First-principles data

ZnC2O4 (P21/c), Ag substituting for Zn, 1 in 4 | SevenNet-0+D3(BJ) (machine-learned potential) | substitutional energy 2.84 eV
Sc5ZrAu4 (P4/mmm), Zn substituting for Au (site 2 of 2), 1 in 16 | r²SCAN+D3(BJ) | substitutional energy 0.84 eV